| Crystal | Space group | Functional | Formation enthalpy [eV atom⁻¹] |
|---|---|---|---|
| ScNi2P2 | P-3m1 | DFT (r2SCAN) | -0.99 |